{"compound": "potassium perrhenate", "space_group": "#15", "method": "LAK", "calculated largest eigenvalue gap in the neighborhood of the Fermi level [eV]": 4.459, "calculated E_LUMO − E_HOMO [eV]": 4.459}
{"compound": "RbMgSb", "space_group": "#129", "system": "neutral Sb-site vacancy, 48-atom cell", "method": "PBEsol", "calculated largest eigenvalue gap in the neighborhood of the Fermi level [eV]": 0.879, "calculated E_LUMO − E_HOMO [eV]": 0.000}